Simulation summary

When Rb4K2AsBi (P3m1, trigonal) is calculated with optB88-vdW, the DOS near EF (about ±0.4 eV) is 0.874 states/eV per atom. When a (100)-oriented FePt2Ga surface (I4/mmm, tetragonal) (d_slab = 3.9 Å) is calculated with PBEsol+SOC, the DOS near EF (about ±0.2 eV) is 0.902 states/eV per atom, the largest local spin magnetic moment μ_spin is 3.150 Bohr magnetons and the largest single-atom μ_orb (magnitude) is 0.090 Bohr magnetons. We ran HSEsol on a (010)-oriented MgZn4Se4Te surface (Imm2, orthorhombic) (d_slab = 8.2 Å) and found that its computed minimum direct energy gap is 2.541 eV. When a (100)-oriented Al4PAs2Sb surface (I-42m, tetragonal) (d_slab = 8.6 Å) is calculated with HSE06 hybrid DFT, the computed Eg is 0.54 eV. When a (110)-oriented Ti2NbSb surface (P4/mmm, tetragonal) (d_slab = 7.3 Å) is calculated with TM, the E_vac − EF is 4.25 eV. When silicon substituting for carbon (Si_C) (site 1 of 2) in Ti2CN (P-1, triclinic) (1 out of 6) is calculated with MACE-MPA-0 (machine-learned potential), the substitution energy E_sub is 3.65 eV. When tin substituting for bismuth (Sn_Bi) (site 2 of 2) in CsBi2Br7 (P-1, triclinic) (1 out of 8) is calculated with HSE06 hybrid DFT, the substitution energy E_sub is 0.66 eV. When a neutral palladium antisite on the selenium site (Pd_Se) (3-fold site) in a sheet of Pd2Se3 (20-atom simulation cell) is calculated with r2SCAN meta-GGA, the vertical distance between the top and bottom atoms is 3.889 Å, the average outward displacement of the defect's nearest neighbors is -0.113 Å and the largest displacement of a host atom is 0.580 Å. When In2Al3PAs4 (Cm, monoclinic) is calculated with r2SCAN meta-GGA, the CBM effective mass is 0.11 m_e. When Pt2Pd9Cu (P4/mmm) is calculated with WC, the DOS near EF (about ±0.4 eV) is 1.528 states/eV per atom. When CaScCuSe3 (P2_1/m, monoclinic) is calculated with r2SCAN meta-GGA, the cell length a is 7.958 Å, the lattice constant b is 3.890 Å and the unit-cell parameter c is 8.824 Å. We ran PET-MAD-S 1.6 (machine-learned potential) on a neutral antimony-site vacancy (V_Sb) in Ra2MgSb2 (Ibam, orthorhombic) (30-atom supercell, referenced to the pure elements) and found that its formation energy is 3.42 eV. We ran HSE06 hybrid DFT on a (100)-oriented In2Al3Sb5 surface (I-4m2, tetragonal) (d_slab = 8.9 Å) and found that its surface formation energy is 0.53 J m-2. When a neutral Li interstitial in Co3O4 (Fd-3m) (28-atom cell) is calculated with PBEsol0 (remark: doubtful: the run may have ended in a false, metastable or unconverged electronic or spin state), the computed maximum bandgap in the neighbourhood of the Fermi energy is 0.979 eV and the computed energy gap between occupied and unoccupied states is 0.963 eV. When Nb6Mo (C2/m, monoclinic) is calculated with r2SCAN meta-GGA, the volume per atom is 17.6 Å³/atom. When a neutral oxygen-site vacancy (V_O) in GaPOS3 (P1, triclinic) (36-atom simulation cell) is calculated with HSE06 hybrid DFT, the average outward displacement of the defect's nearest neighbors is -0.217 Å and the largest displacement of a host atom is 0.305 Å. When a neutral iodine antisite on the sodium site (I_Na) in NaIn2GaI4 (P2/m, monoclinic) (32-atom simulation cell) is calculated with DD-RSH-CAM (remark: doubtful: the moment doesn't fit the electron count, so bands are partly filled on this k-mesh), the total magnetization of the cell is 1 Bohr magnetons and the largest local spin magnetic moment μ_spin is 0.134 Bohr magnetons. We ran DFT (PBEsol) on Mn substituting for Ga in CrPt6Ga (P4/mmm) (1 in 4) and found that its substitution energy E_sub is 0.48 eV. When a (11-20)-oriented CaLa2Ir surface (R-3m, rhombohedral) (d_slab = 8.3 Å) is calculated with optB88-vdW, the E_vac − EF is 2.14 eV. We ran PET-MAD-S 1.6 (machine-learned potential) on a (110)-oriented Na5BrI4 surface (I4/mmm, tetragonal) (d_slab = 12.7 Å) and found that its surface formation energy is 0.13 J m-2. We ran DFT (PBEsol) on the (010) surface of SrSbS2I (P21/m) (15.7 Å film) and found that its electron affinity χ is 3.51 eV. We ran DFT-LDA on the (11-20) surface of FePd3 (R-3m) (4.1 Å film) (remark: doubtful: it includes the strain energy of another functional's geometry) and found that its surface formation energy is 2.33 J m-2. We ran r2SCAN+SOC on a (100)-oriented CaRuRhC2 surface (I-4m2, tetragonal) (d_slab = 14.8 Å) and found that its surface formation energy is 1.45 J m-2. When zirconium substituting for tantalum (Zr_Ta) in Hf2TaMoSi2 (Pmc2_1, orthorhombic) (1 out of 4) is calculated with HSE06 hybrid DFT, the DOS near EF (about ±0.4 eV) is 0.261 states/eV per atom. We ran HSE06 hybrid DFT on Ge2SSe (P3m1, trigonal) and found that its DOS near EF (about ±0.4 eV) is 0.024 states/eV per atom. When Co3PdNi (Cmcm) is calculated with r2SCAN meta-GGA, the formation energy from the elements is 0.03 eV atom⁻¹. When ZrNiPt7 (Fmm2) is calculated with SevenNet-0 (machine-learned potential), the Voigt–Reuss–Hill shear modulus is 41.14 GPa, the isotropic Young's modulus in the Voigt–Reuss–Hill (VRH) scheme is 116.1 GPa, the highest zone-center phonon frequency of the computed cell is 173.4 cm⁻¹, the energy of mixing ΔE_mix (reference states: ZrPt8 and ZrNi8, both in space group I4/mmm) is -13.66 meV atom⁻¹, the Poisson's ratio (Hill) is 0.411 and the polycrystalline longitudinal sound velocity is 3.917 km/s. We ran r2SCAN meta-GGA on Zr8C3N2 (C2/m, monoclinic) and found that its volume per atom is 15.7 Å³/atom. When cadmium substituting for antimony (Cd_Sb) in Ti10Al3Sb3 (P-62m, hexagonal) (1 out of 6) is calculated with r2SCAN meta-GGA, the substitution energy E_sub is 2.13 eV. We ran HSE06 hybrid DFT on Fe6Pd3PtNi4 (P1, triclinic) (remark: doubtful: the cells may be in different spin or electronic states, so their differences needn't come from the stated change) and found that its net magnetization is 1.68 μB/atom. We ran r2SCAN meta-GGA on a neutral Rh vacancy (4-fold site) in Sc2VRh5B2 (P4/mbm) (40-atom cell, from the pure elements) and found that its formation energy is 2.73 eV. When a neutral hafnium-site vacancy (V_Hf) in HfTiSnS6 (P3m1, trigonal) (36-atom simulation cell) is calculated with DFT (PBEsol) (remark: doubtful: the moment doesn't fit the electron count, so bands are partly filled on this k-mesh), the total magnetization of the cell is 0.668 Bohr magnetons and the largest local spin magnetic moment μ_spin is 0.185 Bohr magnetons.